DFT results

Calculations on the ligand transfer F* + In(CH3)3 → CH3* + InF(CH3)2, which hands CH3 to a top Si atom (originally bonded to 3 O and 1 F) on a-SiO₂ with an areal fluorine density of 4.1×10¹⁴ cm⁻² (1.45 nm² surface cell) with RPBE//r2SCAN+rVV10 (remark: r2SCAN+rVV10 missed its lab check on barriers; one patch of a glass that a learned potential made; the surface is metastable, as it has a lower form) yield an activation barrier (from the adsorbed state) of 1.18 eV, a transition-state energy (relative to the separated reactants) of 1.50 eV, a reverse barrier (from the adsorbed products) of 1.18 eV and an overall barrier (largest rise from any state to a later one, desorption included) of 1.50 eV. Calculations on the reaction N-SiH2(NHtBu)* + H → N-SiH(NHtBu)* + H2 (hydrogen abstraction by a radical; following N-H* + SiH2(NHtBu)2 → N-SiH2(NHtBu)* + tBuNH2; the grafted Si is bonded to one NH of the surface) on β-Si₃N₄(0001) functionalized with 6.0 NH₂ and 6.0 NH per square nanometer (1.50 nm² supercell) with RPBE//r2SCAN+rVV10 (remark: not checked against measurements) yield an activation barrier (from the adsorbed state) of -0.01 eV, a transition-state energy (relative to the separated reactants) of 0.10 eV, a reverse barrier (from the adsorbed products) of 0.82 eV and an overall barrier (largest rise from any state to a later one, desorption included) of 0.11 eV. With HSE06-D3(BJ)//r2SCAN+rVV10, we obtain for the etch step (*Si)(*SiH)2Si(OH) + HF(g) → (*SiH)2SiF(OH) + *SiH (HF breaking the Si-Si back bond) on (110)-oriented silicon in which every top surface atom carries one H atom (1.25 nm² surface cell) (remark: r2SCAN+rVV10 missed its lab check on barriers) an activation barrier (from the adsorbed state) of 2.10 eV, a transition-state energy (relative to the separated reactants) of 1.67 eV and a reverse barrier of 2.40 eV. Calculations on the reaction SbCl3(g) → SbCl2* + Cl* (dissociative adsorption) at the two atoms of one dimer (bare Ge and bare Ge) on otherwise H-covered Ge(001)-2×1 (2.56 nm² cell) with r2SCAN+rVV10 (remark: this method missed its lab check on barriers; no saddle was found; the barrier from the intact adsorbed state is unknown) yield an activation barrier (from the start of the path) of 0.00 eV. Calculations on the ligand transfer F* + SiCl(CH3)3 → Cl* + SiF(CH3)3, which hands Cl to a top Al atom (originally bonded to 5 F) on α-AlF3(01-12) at its fivefold site (1.92 nm² cell) with RPBE//r2SCAN+rVV10 (remark: r2SCAN+rVV10 missed its lab check on barriers) yield an activation barrier (from the adsorbed state) of 0.82 eV, a transition-state energy (relative to the separated reactants) of 0.78 eV and a reverse barrier (from the adsorbed products) of 0.56 eV. Calculations on the reaction O-H* + HfCl4 → O-HfCl3* + HCl (first ligand exchange) on hydroxylated monoclinic HfO2(-111), with 2.3 terminal OH and 2.3 bridging OH per nm² (1.31 nm² cell) with RPBE//r2SCAN+rVV10 (remark: r2SCAN+rVV10 missed its lab check on barriers; other bonds change too) yield an activation barrier (largest rise from a minimum to a saddle) of 0.94 eV. Calculations on the reaction N-AlMe(OiPr)* + N2H4 → N-Al(OiPr)(NHNH2)* + CH4 (co-reactant's ligand exchange; following N-H* + AlMe2(OiPr) → N-AlMe(OiPr)* + CH4; the grafted Al is bonded to one N and one NH2 of the surface) on AlN(10-10) surface with every top-layer Al capped by one NH₂ and every top-layer N capped by one H (0.93 nm² surface cell) with HSE06-D3(BJ)//r2SCAN+rVV10 (remark: r2SCAN+rVV10 missed its lab check on barriers; a higher saddle may lie on the way; a lower path may exist) yield an activation barrier (from the adsorbed state) of 1.73 eV, a transition-state energy (relative to the separated reactants) of 1.16 eV, a reverse barrier (from the adsorbed products) of 1.84 eV and an overall barrier (largest rise from any state to a later one, desorption included) of 1.73 eV. With RPBE//r2SCAN+rVV10, we obtain for the reaction N2H4(g) → NH2* + NH2* (dissociative adsorption; NH2 goes to the N atom and NH2 to the In atom) at two top atoms that face each other across a trough (bare In and bare N) on adsorbate-free InN(10-10) (1.61 nm² surface cell) (remark: r2SCAN+rVV10 missed its lab check on barriers; a barrierless path may exist) an activation barrier (from the adsorbed state) of 1.79 eV, a transition-state energy (relative to the separated reactants) of 0.76 eV and a reverse barrier of 1.96 eV.